Simulation summary

## BN (F-43m), vacancy of B next to interstitial H, charge -1, spin 1/2, about Cs symmetry, nucleus: N with 3 B at 1.52 to 1.53 Å, with the most spin
DD-PBE0 on HSE06 geometries results
isotropic ¹⁴N hyperfine coupling a: 44.3 MHz
axial ¹⁴N hyperfine coupling b (A∥ = a + 2b): 33.9 MHz
quadrupole coupling eQVzz/h of ¹⁴N: 2.51 MHz
net spin on the atom (in its Voronoi cell): 0.621 electrons

## amorphous Ga-Zn oxide (Ga:Zn = 1:1), O atom (bonded to 3 Ga and 1 Zn; to 2 Ga and 1 Zn without the defect; 2.54 Å from the defect) at an O vacancy with one H 2.8 Å away (charge -1; as H on metal; the missing O was bonded to 2 Ga and 1 Zn; the metals nearest to the vacant site are Ga at 1.5 Å, Zn at 1.9 Å, Ga at 2.1 Å, Zn at 3.3 Å and Ga at 3.4 Å)
HSE06 on r²SCAN geometries results
remark: such values missed their lab check; a learned potential made the glass; metals trap two of the electrons; the sign means little, as η is near 1
quadrupole coupling C_Q of ¹⁷O: 3.77 MHz

## Al2MgO4 spinel, Se_O
r²SCAN with HSE06 band edges results
remark: the host's gap may be too narrow
transition level above valence band (+2/+1): 1.65 eV
transition level below conduction band (+2/+1): 5.53 eV
transition level above valence band (+1/0): 2.30 eV
transition level below conduction band (+1/0): 4.88 eV

## amorphous In-Ga oxide (In:Ga = 1:1), Ga atom (bonded to 4 O; 3.93 Å from the defect) at an O vacancy with one H 3.4 Å away (charge -1; as H on metal; the missing O was bonded to 3 In and 1 Ga; the metals nearest to the vacant site are In at 1.5 Å, In at 2.0 Å, Ga at 2.2 Å, In at 3.3 Å and Ga at 3.6 Å)
LAK on r²SCAN geometries results
remark: such values missed their lab check; a learned potential made the glass; metals trap two of the electrons, and in HSE06 such forms are almost never as stable as charge +1
quadrupole coupling C_Q of ⁷¹Ga: -11.0 MHz

## bulk Ga2O3 (C2/m), etch reaction 1/2 Ga2O3(s) + 3 HCl(g) + en(g) → GaCl3(en)(g) + 1.5 H2O(g) (en = ethylenediamine)
rev-vdW-DF2//r²SCAN+rVV10 results
remark: only r2SCAN+rVV10 has a lab check's verdict
overall reaction energy per atom removed: -1.69 eV

## amorphous hydrogenated silicon with 10 at.% hydrogen content (simulated as H12Si108), reaction Si-H + HCl → Si-Cl + H2 of one molecule with one Si-H bond, typical single bond, r = 1.49 Å, attacked Si (2 H, 2 Si), leaving H (1 Si)
r²SCAN+rVV10 results
remark: not checked against measurements; a learned potential made the glass; some cells of the glass have a lower form
energy of the molecule beside the bond before it reacts (relative to the free gas and the empty glass): 1.51 eV

## Si(110) covered with hydrogen except at the reacting site, band of the antisymmetric deformation of GeH3 bonded to Si (mixed with the antisymmetric deformation of GeH3 bonded to Ge; 2 modes per cell) at the reacting site after the step Ge2H6(g) → GeH3* + GeH3* (at two bonded surface atoms (bare Si and bare Ge)), cell area 1.3 nm²
GGA-PBEsol results
remark: the product may have lower forms
harmonic wavenumber (intensity-weighted mean): 838 cm-1

## interstitial H at the (110) twin boundary in monoclinic HfO2, defect charge -1, 1 atom per 1.15 nm² of GB plane
HSE06 hybrid DFT results
remark: not checked against measurements; no finite-size charge correction
segregation energy from an interstitial site in bulk HfO2 (negative if bound) (most stable site): -0.34 eV

## ZnO (P63mc) with P on 1.39% of the Zn sites (5.9×10²⁰ cm⁻³), periodic array of neutral dopants, at the undoped r2SCAN lattice, site symmetry 3m, no spin-orbit coupling
TASK on r²SCAN geometries results
remark: not checked against measurements; the Fermi level is uncertain
Fermi level above the conduction band edge: 1.417 eV

## bare GaN(10-10), surface N atom (bonded to H and 3 Ga; level with the adsorbate-free surface's top heavy atom) beside reacted H2O2 (split into HO2 (on Ga) and H (on N)), coverage 1.01 per nm²
r²SCAN+rVV10 results
remark: other products may be lower
bond length N-H: 1.02 Å
shortest bond length N-Ga: 1.94 Å
longest bond length N-Ga: 1.96 Å

## AlN, N_i, charge +3, Cs symmetry, atom: the defect's N, with 1 N and 1 Al as neighbours
r2SCAN meta-GGA results
single-atom (Einstein) wavenumber (stiffest axis, with all other atoms held): 1482 cm-1
single-atom (Einstein) wavenumber (middle axis, with all other atoms held): 300 cm-1
single-atom (Einstein) wavenumber (softest axis, with all other atoms held): 283 cm-1

## SiH2Cl2 adsorption on the pristine 2×1 diamond(100) surface with symmetric dimers, molecular adsorbate, areal density 0.99 nm⁻²
HSE06-D3//r²SCAN+rVV10 results
remark: the same calculation in r2SCAN+rVV10 missed its lab check; at best metastable, as a reacted form is lower in r2SCAN+rVV10
adsorption energy (negative if bound): -0.43 eV

## 4H-CSi, complex of a H interstitial defect and a vanadium substitutional on Si, at a hexagonal (h) Si lattice site, total spin moment 2 μB in the 0 charge state and 1 μB in the -1 charge state, a metastable rather than ground state in the 0 charge state
r2SCAN meta-GGA results
mass-weighted displacement ΔQ between the charge states (0/-1): 2.94 amu^½ Å
largest displacement of an atom between the charge states (0/-1): 1.54 Å

## (CH3)3CNH2 adsorbed on Rh(111) precovered with 3.0 CH2CHCH2 per nm², 1.01 nm² cell
optB88-vdW//rev-vdW-DF2 results
remark: the same calculation in rev-vdW-DF2 missed its lab check on clean surfaces; the layer rearranges into a higher form than its reference, and a lower one may exist
adsorption energy (negative if bound): -0.78 eV
change in adsorption energy from the clean surface (positive if weaker): 0.73 eV

## Fe on Mo's site beside O on S's site in free-standing monolayer 2H-MoS2
r²SCAN+rVV10 results
remark: not checked against measurements
binding energy (positive if they attract) (between neutral defects): 0.05 eV

## amorphous 1:3:2 indium-gallium-zinc oxide, In atom (bonded to 6 O; 2.78 Å from the defect) at an O vacancy (charge +2; the missing O was bonded to 1 In, 1 Ga and 2 Zn; nearest metals Ga at 1.9 Å, Zn at 2.3 Å, Zn at 2.3 Å, In at 2.8 Å and Zn at 3.4 Å)
r2SCAN meta-GGA results
remark: such values missed their lab check, which had only other elements; a learned potential made the glass
quadrupole coupling C_Q of ¹¹⁵In: 270 MHz
field-gradient asymmetry η: 0.47

## interstitial H near the a-ZrO2/a-Al2O3 interface, distance to interface 2 = 5.8 Å, in a-ZrO2, CN(O) = 1 at q = +1, CN(Zr) = 2 at q = -1
TASK results
remark: one site in one model; a metastable level in HSE06; the glass itself may hold the carrier; the H stays a proton, with its electrons on the stack's own atoms; its depth differs with its charge; the same calculation in HSE06 missed its lab check
transition level above valence band of amorphous ZrO2 (+1/0): 4.43 eV

## (001)-oriented Si with an otherwise H-saturated 2×1 surface reconstruction, reaction I* + H* → HI(g) (recombinative desorption) at neighbouring atoms of two dimers in one row (Si-I and Ge-H), 2.36 nm² supercell
rev-vdW-DF2//r²SCAN+rVV10 results
remark: not checked against measurements
reaction energy (to the separated products): 2.90 eV

## gas-phase dissociative electron attachment e⁻ + BH(iPr)2 → BH(iPr) + iPr⁻
r²SCAN-D4//ωB97X-D3(BJ) results
remark: not checked against measurements
thermochemical threshold energy at 0 K: 4.19 eV

## reaction of HF2⁻ with Si(OH)3-CF3 in water that breaks the Si-C bond (cluster model of an as-made or post-plasma low-k film), 3 additional explicit water molecules, 1 M etchant, associative mechanism
ωB97M-V/SMD//B3LYP-D4 results
remark: this method missed its lab check
Gibbs energy barrier at 25 °C (largest rise from the reactants or any minimum reached first): 66.9 kJ/mol
log10 of the Eyring rate per bond in s⁻¹ (25 °C, 1 mol/L of etchant): 1.1
log10 of the second-order Eyring rate constant per bond in L mol⁻¹ s⁻¹ (25 °C, dilute limit): 3.7

## SiO2 on (1-100) GaN, Si atom (bonded to 2 O at 1.61 to 1.68 Å, 1 N at 1.80 Å and 1 Si at 2.48 Å; 1.4 Å from the defect's centre; 0.8 Å into the amorphous SiO2 from the interface) at an O vacancy (charge 0; 1.4 Å into the amorphous SiO2 from the interface) in a stack
HSE06 hybrid DFT results
remark: one small model of the interface
intrinsic-atomic-orbital (IAO) charge of Si (ground state): 1.26 e

## fluorinated (111) surface of cubic bixbyite Y2O3 with 3.1 bridging F atoms per nm², O atom (in C2H3O2; bonded to C, and to 2 Y of the surface) of reacted acetic acid (split into C2H3O2 (on Y) and H (on O)), θ = 0.52 nm⁻²
r²SCAN on r²SCAN+rVV10 geometries results
remark: other products may be lower
Bader charge of O (ground state): -1.33 e
Bader charge of O (with the core hole, counting its charge): -0.76 e
adsorbate's gain of Bader electrons with the core hole (which overstates the charge transfer): 0.15

## reaction Al(CH3)2* + RuCl2(CO)3* → Al(CH3)2Cl* + RuCl(CO)3* on the Al/Ru-terminated RuAl(110) surface
optB88-vdW//rev-vdW-DF2 results
remark: this method puts whole depositions too far uphill
reaction energy (each species adsorbed separately): -0.67 eV

## one Se atom on freestanding O-doped porous graphene (one C₆ ring removed, O substituting for the 6 rim atoms)
HSE06-D3(BJ) on r²SCAN+rVV10 geometries results
remark: r2SCAN+rVV10 missed the one such barrier measured; the atom probably desorbs more easily than it passes; assumes that the spin changes freely; partly strain, at r2SCAN+rVV10's lattice constant
barrier to pass through the sheet from where it lands: 1.34 eV